Calculated properties

compound  space group  system  functional  result
monoclinic Sc2AlN3  C2/m, No. 12  -  HSE06 hybrid DFT  computed band gap Eg 1.5 eV
triclinic SrMg2Sn4  P-1, No. 2  substitutional Ga impurity at the Sn site (site 4 of 4), 1 in every 16 substituted  PET-MAD-S 1.6 (machine-learned potential)  substitution energy E_sub -0.1 eV